r2SCAN run on B2NP (Pmn21, #31), at 6 GPa finished: atomic volume = 8 Å3/atom
r2SCAN run on AlZn2Pt (P63/mmc, #194) finished: ρ(300 K) = 9 μΩ cm
PBEsol run on Al2TlIn2Sb5 (Imm2, #44) finished: atomic volume = 33 Å3/atom
PBEsol run on Au2In2Sb (P-3m1) finished: bulk modulus K = 74 GPa
HSE06 run on Al4V2Hf (I4/mmm, #139), on the lattice of HfV2Ga4 (remark: without LO-TO splitting) finished: ω_max(Γ) = 447 cm^-1
r2SCAN run on Cr2Mo3VW2 (I4mm, #107) finished: atomic volume = 14 Å3/atom
rMS-RPBEl run on Lu3MgO (Pmmm, #47) finished: density of states N(E) averaged over approximately E_F ± 0.2 eV = 0.726 states/eV per atom
PBEsol+DMFT run on fct PtCo, +2.4% uniaxial strain along [110], other dimensions held finished: largest screened d-shell local moment in the paramagnetic phase = 1.532 μB, instantaneous d-shell moment (maximum over sites) = 1.896 μB, QP mass enhancement = 3.811